Calculations on Hf2TiZrO8 (space group I-4, tetragonal) with DFT-r2SCAN (remark: doubtful: the cell and its end members may not have kept one structure) yield an energy of mixing from Hf3ZrO8 and Ti3ZrO8 in the I-42m structure of -28.79 meV/atom.